With a mean-field microkinetic model on rev-vdW-DF2 (worse than guessing on published processes), we obtain for tungsten thermal ALD on the W(110) surface by alternating WOF4 and H2O pulses (doses: 10 Pa for 2 s then 100 Pa for 10 s, with 5 s purges) (remark: this model missed its lab check; saturation is unsure, as dense layers rebuild the surface; no growth of W, with solid W17O47 favoured; that may be false, as this functional puts deposition too far uphill) a net growth per cycle (GPC) of W at 100 °C of 0.00 atoms/nm², a net growth per cycle (GPC) of W at 200 °C of 0.00 atoms/nm², a net growth per cycle (GPC) of W at 300 °C of 0.00 atoms/nm² and a net growth per cycle (GPC) of W at 400 °C of 0.00 atoms/nm².